- NiBr2, sheet: HSE06 IP 7.33 eV
- ordered W₀.₅Mo₀.₅Se₂, freestanding sheet: HSE06@PBE IP 5.33 eV
- CaH2O2, sheet: MS2 IP 5.13 eV
- CdTeMoO₆, freestanding sheet: HSE06@PBE IP 8.65 eV
- ordered In₀.₅Ga₀.₅S, freestanding sheet, uniaxial strain of +3% in the sheet plane, transverse to the shortest primitive vector: MS2 (remark: doubtful) IP 6.31 eV
- AsSc3SeTe5, sheet: LDA (remark: doubtful) IP 5.33 eV
- SnMgO₂, freestanding sheet, at the lattice parameters of SnCdO₂: HSE06@PBE (remark: doubtful) IP 4.93 eV
- WSeTe, freestanding sheet: PBE (remark: doubtful) IP 5.27 eV
- ordered W₀.₅Mo₀.₅Te₂, freestanding sheet, under an in-plane biaxial strain of -0.8%: PW91 IP 4.82 eV
- Sb2SeTe2, sheet, +0.5% biaxial strain in its plane: HSE06@PBE IP 5.30 eV
- GaS, sheet: PBEsol IP 6.22 eV
- SbNbC2, sheet, -1.2% uniaxial strain in its plane, at right angles to a shortest lattice vector: PBE+SOC (remark: doubtful) IP 5.78 eV
- GeSe, freestanding sheet, at the lattice parameters of GeS: PBEsol IP 3.64 eV
- SnCdSSe, freestanding sheet, under an in-plane biaxial strain of +1.6%: HSE06 (remark: doubtful) IP 4.71 eV
- ordered In₀.₇₅Ga₀.₂₅Te₀.₅Se₀.₅, freestanding sheet, uniaxial strain of +1% in the sheet plane, transverse to the shortest primitive vector: LDA (remark: doubtful) IP 5.75 eV
- ordered HfS₁.₅Se₀.₅, freestanding sheet: HSE06 IP 6.67 eV